Computed values

[a learned potential (on structures that it relaxed and DFT didn't)] Li5PS4Cl2 in Amm2, orthorhombic, ion: Li, by: vacancy, directions: 1: MLIP migration energy for vacancy-mediated Li diffusion along the most favorable pathway = 0.13 eV